Calculations on a Ga atom (bonded to 5 O; 2.37 Å from the defect) at an O vacancy holding two H (charge +2; as one H on metal and a hydroxyl; the missing O was bonded to 3 In and 1 Zn; nearest metals In at 2.1 Å, In at 2.1 Å, In at 2.6 Å, Zn at 2.7 Å and Ga at 3.2 Å) in amorphous InGaZnO4 generated with a cooling rate of 3 K/ps with DFT-r2SCAN (remark: such values missed their lab check; a learned potential made the glass) yield a quadrupole coupling C_Q of ⁷¹Ga of -9.6 MHz and a field-gradient asymmetry η of 0.80.